We ran r²SCAN+rVV10 on the reaction [C7H5O2]* + HfCl4 → Cl* + [C7H5O2]HfCl3 at a full inhibitor layer of benzoic acid (bound by PhCOOH + NH2* → C7H5O2* + NH3; 4.3 per nm²), less one molecule per cell, on non-crystalline Si3N4 with 4.3 surface NH2 and 4.3 surface NH per square nanometer (1.16 nm² supercell) (remark: one patch of a glass that a learned potential made; the slab has a lower form) and found that its qB(reacting Si, TS) from Bader charge analysis is 3.09 e, its qB(reacting O, TS) from Bader charge analysis is -1.35 e, its qB(reacting Hf, TS) from Bader charge analysis is 2.48 e and its qB(reacting Cl, TS) from Bader charge analysis is -0.69 e.
When the reaction PhCOOH → C7H5O2* + H* (by O-H scission, opening one of the surface's Si-O bonds; PhCOOH = benzoic acid) on amorphous SiO2 with 4.1 OH per nm² (1.45 nm² cell) is calculated with r²SCAN+rVV10 (remark: one patch of a glass that a learned potential made; the slab has a lower form), the qB(reacting Si, TS) from Bader charge analysis is 3.35 e and the qB(reacting H, TS) from Bader charge analysis is 0.65 e.